DFT results

[HSE06-D3(BJ)//r²SCAN+rVV10] clean Ge(001)-(2×1) surface, reaction C (adatom) + Ge (top layer) → C (top layer) + Ge (adatom) (an adatom's exchange into the top layer), 2.56 nm² surface cell (remark: not checked against measurements; its electronic state is in doubt): Ea from an intermediate = 0.29 eV, reverse barrier relative to an intermediate state = 0.83 eV, overall kinetic barrier (largest cumulative energy climb between any state and a later one) = 0.29 eV
[HSE06 on r²SCAN geometries] amorphous InGaZnO4, In atom (bonded to 5 O; 3.04 Å from the defect) at interstitial H (charge -1; as a hydroxyl; nearest metals Ga at 2.5 Å, Zn at 2.7 Å, In at 3.0 Å, In at 3.2 Å and Zn at 3.6 Å) (remark: such values missed their lab check, which had only other elements; a learned potential made the glass; metals trap two of the electrons, and in HSE06 such forms are almost never as stable as charge +1; includes a lasting rearrangement of the glass): QCC C_Q for In-115 = -375 MHz
[rev-vdW-DF2 with spin-orbit coupling] a 5-layer stack of WS2 in AbA BcB CbC BcB AbA stacking, sites lettered from the bottom, anions in capitals (remark: not checked against measurements): difference in mean electrostatic potential at the atomic sites (layer 2 minus layer 1, counted from the bottom) = -51.9 mV, difference in mean electrostatic potential at the atomic sites (layer 3 minus layer 2, counted from the bottom) = -0.9 mV, difference in mean electrostatic potential at the atomic sites (layer 4 minus layer 3, counted from the bottom) = 0.9 mV, difference in mean electrostatic potential at the atomic sites (layer 5 minus layer 4, counted from the bottom) = 51.9 mV
[DFT-HSE06] a Si dangling bond (backed by two Si and one O) near the interface of SiO2 on Si(001), 1.3 Å into the Si from interface 1 (remark: one site in one model; one charge is only metastable; this method failed its lab check): defect level (0/-1) above EV of silicon = 1.22 eV, CTL (0/-1) depth below the Si CBM = -0.10 eV, thermodynamic charge-state transition energy (0/-1) measured from the valence band top of amorphous SiO2 = 4.82 eV, EC − Et (0/-1, a-SiO2) = 2.65 eV